{"formula": "Fe3B", "sg": "Pnma", "xc": "r²SCAN", "magnetization M [μB per atom]": 1.8}
{"formula": "rhombohedral FeNiTi2O6", "sg": "R3", "xc": "AM05+U", "magnetization M [μB per atom]": 0.6}
{"formula": "Fe3Ga", "case": "(10-10) thin film, film thickness ~13 Å", "xc": "PBEsol", "magnetization M [μB per atom]": 1.6}
{"formula": "corundum-type V2O3", "sg": "R-3c", "xc": "HSE06", "magnetization M [μB per atom]": 0.8}
{"formula": "orthorhombic VPd5", "sg": "Cmmm", "xc": "LDA", "magnetization M [μB per atom]": 0.1}
{"formula": "rhombohedral LaFe2Si", "sg": "R3m", "xc": "HSE12s", "magnetization M [μB per atom]": 1.2}
{"formula": "orthorhombic CrSeI", "sg": "Pmmn", "xc": "HSE06", "magnetization M [μB per atom]": 1.0}
{"formula": "BaSr8Ca4", "case": "(100) film, about 7 Å thick (on the ordered crystal's own axes), with Eu for the outermost Ca", "xc": "HSE06", "magnetization M [μB per atom]": 1.3}
{"formula": "SrCoSeO6", "sg": "P312", "case": "(11-20) surface, 7.3 Å film", "xc": "HSE06", "magnetization M [μB per atom]": 0.3}
{"formula": "tetragonal CaLaCo4As4(1 0 1) surface", "sg": "P4/mmm", "case": "11.1 Å thin film", "xc": "PBEsol", "magnetization M [μB per atom]": 0.1}
{"formula": "cubic ZrRuFeSn(1 1 0) surface", "sg": "F-43m", "case": "6.7 Å thin film", "xc": "PBEsol", "remark": "doubtful", "magnetization M [μB per atom]": 0.2}
{"formula": "tetragonal MgMn2Rh3(1 1 0) surface", "sg": "P4/mmm", "case": "8.5 Å thin film", "xc": "r²SCAN+rVV10", "magnetization M [μB per atom]": 1.5}
{"formula": "Fe2PtAl3", "sg": "P4/mmm", "case": "(110) surface, 8.2 Å film", "xc": "r²SCAN", "magnetization M [μB per atom]": 0.6}
{"formula": "tetragonal Hf2TiCrN4(1 0 0) surface", "sg": "I-4m2", "case": "6.6 Å thin film", "xc": "PBEsol", "magnetization M [μB per atom]": 0.3}
{"formula": "orthorhombic CoPd3Ni3(1 1 0) surface", "sg": "Imm2", "case": "10.6 Å thin film", "xc": "PBEsol", "magnetization M [μB per atom]": 0.7}
{"formula": "U2N2Te", "sg": "I4/mmm", "xc": "r²SCAN", "magnetization M [μB per atom]": 0.8}